{"compound": "hexagonal GaN", "system": "gold on the gallium site, charge -1, spin 1/2, about C3v symmetry, nucleus: Ga with 4 N at 1.92 to 1.96 Å, 3.21 Å from the atom with the most spin, mean of 3 alike", "method": "DD-PBE0 on HSE06 geometries", "quadrupole coupling eQVzz/h of ⁶⁹Ga [MHz]": 8.65, "net spin on the atom (in its Voronoi cell) [electrons]": 0.000}